Computed values

low-density amorphous structure of InGaZnO4 at 5.24 grams per cubic centimetre, Zn atom (neighbours O at 1.87, 1.88 and 1.92 Å; nearest metal In at 3.02 Å; 2.2 Å from the defect) at an O vacancy (charge +2; the missing O was bonded to 1 In, 1 Ga and 1 Zn; nearest metals In at 2.2 Å, Zn at 2.2 Å, Ga at 2.8 Å, Zn at 3.1 Å and In at 3.5 Å); r2SCAN ΔSCF (remark: not checked against measurements; a learned potential made the glass; includes a lasting rearrangement of the glass; without the cell's charged background, about 0.2 eV higher per unit of positive charge); core-electron binding energy shift ΔCEBE of Zn 2p from the Zn mean in the defect-free film 0.77 eV